Simulation summary

GGA-PBEsol run on TiCrIr6 (space group P-6m2), Ni substituting for Ir (site 2 of 2), 1 in 18 finished: DOS near E_F (about ±0.4 eV) = 0.632 states/eV per atom
r²SCAN run on La2FeGa10 (space group Fmmm), substitutional Si impurity at the Ga site (SiGa) (site 2 of 4), 1 in 20 (remark: not the ground state) finished: DOS near E_F (about ±0.4 eV) = 0.305 states/eV per atom, spin polarization near the Fermi level = -20.30 %, net spin magnetic moment per cell = 3.977 Bohr magnetons, largest local spin magnetic moment μ_spin = 2.258 Bohr magnetons
GGA-PBEsol run on Sc5Ge3 (space group Fmmm), substitutional Mo impurity at the Sc site (MoSc) (14-fold site), 1 in 20 finished: DOS near E_F (about ±0.4 eV) = 0.999 states/eV per atom
r²SCAN run on ordered Ga0.5Al1.5NSb (space group Cmm2) finished: DOS near E_F (about ±0.4 eV) = 0.215 states/eV per atom